## ScZrO (space group P4/nmm, no. 129)
optB86b-vdW results
mean atomic volume: 15.1 Å^3/atom

## ordered BaGa0.5Al0.5 (space group R3m, no. 160), (0001) biaxial strain, ε∥ = +4.5%, ε⊥ = 0
DFT (LDA) results
density of states within about 0.2 eV of the Fermi energy: 0.811 states/eV per atom
average band velocity magnitude at EF: 2.384 10⁵ m/s
elastic strain energy: 30.88 meV/atom
average in-plane normal stress (+ tensile, − compressive): 2.619 GPa

## Hg3Zn5S7Se (space group P3m1, no. 156)
DFT (r2SCAN) results
remark: doubtful
mean κ_lat (T = 300 K): 1.229 W/(m·K)

## Ca2Mg3InZn6 (space group I4mm, no. 107)
DFT (r2SCAN) results
formation energy: -0.12 eV per atom